First-principles data

According to BEEF-vdW, ZnPd2In (space group Fm-3m, no. 225) has an E_form of -0.5 eV per atom.